{"formula": "amorphous SiO2 on amorphous InGaZnO4", "case": "O vacancy with added 2 H (charge +4; 6.0 Å into the amorphous InGaZnO4 from the interface; nearest its centre are O at 2.0 Å, O at 2.2 Å and H at 2.3 Å) in a stack", "xc": "PBEsol on HSE06 geometries", "remark": "atoms' shifts narrowly missed their lab check; one small model of the interface; includes a wider rearrangement of the stack; an unsure alignment; the passivant doesn't stay bonded at the defect", "initial-state O 1s binding-energy shift caused by the defect (one atom 2.0 Å from the defect's centre) [eV]": 0.09, "initial-state O 1s binding-energy shift caused by the defect (one atom 2.2 Å from the defect's centre) [eV]": 1.20, "initial-state Ga 2p binding-energy shift caused by the defect (one atom 2.6 Å from the defect's centre) [eV]": 0.60, "initial-state O 1s binding-energy shift caused by the defect (one atom 2.8 Å from the defect's centre) [eV]": 1.02, "initial-state In 3d binding-energy shift caused by the defect (one atom 2.9 Å from the defect's centre) [eV]": 0.53, "initial-state O 1s binding-energy shift caused by the defect (one atom 3.0 Å from the defect's centre, the lower in value of 2 sorts there) [eV]": 0.33}
{"formula": "HZO (HfZrO4)", "sg": "P-1", "case": "Ba substitutional on Zr, an ordered alloy", "xc": "DD-RSH-CAM", "transition level above valence band (+4/0) [eV]": 1.60, "transition level below conduction band (+4/0) [eV]": 4.92, "transition level above valence band (0/-2) [eV]": 2.36, "transition level below conduction band (0/-2) [eV]": 4.16}
{"formula": "isolated W adatom on Mo(110) whose top layer contains Zn at a fraction of 1/4", "xc": "r2SCAN+rVV10", "remark": "this method missed its lab check on metal adatoms; the added element's arrangement is assumed", "adsorption energy from the free atom (negative if bound) [eV]": -6.374}
{"formula": "O vacancy near the interface of SiO2 on the polar faces of Al0.25Ga0.75N", "case": "1.4 Å into the amorphous SiO2 from interface 2, the N face, (000-1), of Al0.25Ga0.75N against SiO2, at a site bonded to 2 Si", "xc": "HSE06 hybrid DFT", "remark": "one site in one model; a metastable level; this method missed its lab check; includes rebonding", "vertical level above valence band of Al0.25Ga0.75N (charge +1 to 0) [eV]": 4.23, "relaxation energy after the vertical transition (charge +1 to 0) [eV]": 2.81, "vertical level above valence band of Al0.25Ga0.75N (charge 0 to +1) [eV]": 0.15, "relaxation energy after the vertical transition (charge 0 to +1) [eV]": 1.26, "mass-weighted displacement ΔQ between the charge states (+1/0) [amu^½ Å]": 9.3}
{"formula": "bare rutile SnO2(110)", "case": "band of the Sn-Cl stretch of Cl bonded to Sn (one mode per cell) at the reacting site after the step MoO2Cl2 → MoO2Cl* + Cl*, 1.3 nm² cell", "xc": "GGA-PBEsol", "remark": "not checked against measurements; the product may have lower forms; less sure, as it couples to atoms that were held; rough, from few k-points", "infrared intensity (per cell, summed over both in-plane directions) [km/mol]": 6.9}
{"formula": "polar orthorhombic (Pca21) HfO2 with Y on 6.25% of the cation sites and compensating vacancies on 1.56% of the O sites", "case": "(001) film at +1% biaxial strain, one quasi-random Hf30Y2O63 cell, uniform polarization reversal with oxygen crossing the cation planes, through Pbcm", "xc": "HSE06 on r2SCAN+rVV10 geometries", "remark": "not checked against measurements", "switching barrier [meV per formula unit]": 198.1}
{"formula": "amorphous ternary oxide containing gallium and zinc in a mole ratio of 2 to 1", "case": "O atom (bonded to 3 Ga; to 2 Ga and 1 Zn without the defect; 1.69 Å from the defect) at an O vacancy (charge +2; the missing O was bonded to 2 Ga and 1 Zn; nearest metals Ga at 1.9 Å, Ga at 2.0 Å, Zn at 2.0 Å, Zn at 3.2 Å and Ga at 3.3 Å)", "xc": "r2SCAN meta-GGA", "remark": "such values missed their lab check; a learned potential made the glass; includes a lasting rearrangement of the glass", "quadrupole coupling C_Q of ¹⁷O [MHz]": 4.61, "field-gradient asymmetry η": 0.30}
{"formula": "otherwise H-covered Ge(001) with a (2×1) reconstruction", "case": "reaction SiHCl3(g) → SiHCl2* + Cl* (dissociative adsorption; SiHCl2 goes to the Ge atom and Cl to the Sn atom) at the two atoms of one dimer (bare Ge and bare Sn), 2.56 nm² cell", "xc": "HSE06-D3(BJ)//r2SCAN+rVV10 with a ωB97M-V cluster correction", "remark": "r2SCAN+rVV10 missed its lab check on barriers", "activation barrier (from the adsorbed state) [eV]": 0.73, "transition-state energy (relative to the separated reactants) [eV]": 0.13, "reverse barrier [eV]": 1.77, "overall barrier (largest rise from any state to a later one) [eV]": 0.73}
{"formula": "O-back-bonded Si dangling bond (two Si neighbours plus one O) near SiO2 on Si(001), model 3", "case": "0.7 Å into the Si from interface 2, total charge 0, reaction: Si• + H2 → Si-H + H", "xc": "RPBE", "remark": "one path at one site in one model; the same calculation in HSE06 missed its lab check", "reaction energy from separated reactants to separated products [eV]": 1.44}
{"formula": "alpha-quartz silicon dioxide", "sg": "P3_221", "case": "complex of an interstitial Na atom and a B substitutional on Si, charge +1, spin 1/2, about C1 symmetry, nucleus: Na with 6 O at 2.20 to 2.62 Å, part of the defect, 2.26 Å from the atom with the most spin", "xc": "HSE06 hybrid DFT", "remark": "not fully relaxed; the isotropic part lacks core polarization", "principal ²³Na hyperfine value (smallest in size) [MHz]": -2.86, "principal ²³Na hyperfine value (middle in size) [MHz]": -5.46, "principal ²³Na hyperfine value (largest in size) [MHz]": -6.09}
{"formula": "BPSG dielectric containing three boron and two phosphorus atoms per 14 silicon atoms (represented by Si28B6P4O75)", "case": "reaction P-O + HBr → P-Br + H-O of one molecule with one P-O bond, at one 1.56 Å bond picked as typical, with the attacked P bonded to 4 O, and the leaving O to 1 P and 1 Si at an angle of 143° to the bond, in the product", "xc": "r2SCAN+rVV10", "remark": "the glass is a bond-switching model; other bonds change too", "Bader charge of the attacked P [e]": 3.35, "Bader charge of the leaving O [e]": -1.48, "Bader charge of the molecule's Br [e]": -0.32, "Bader charge of the transferred H [e]": 0.64}
{"formula": "germanium (Ge)", "sg": "Fd-3m", "case": "phosphorus replacing germanium at the Shockley partial of 90° character, Burgers vector 1/6⟨112⟩, line along ⟨110⟩, glide plane (111), core structure: glide set, with the single-period reconstruction, one defect per 16.1 Å of line", "xc": "r2SCAN meta-GGA", "remark": "this method missed its lab check in Si", "binding energy to the dislocation (positive if they attract, Fermi level at mid-gap, charge -1 at the core and +1 in the bulk) [eV]": 0.48, "binding energy to the dislocation (positive if they attract, charge +1) [eV]": 0.39}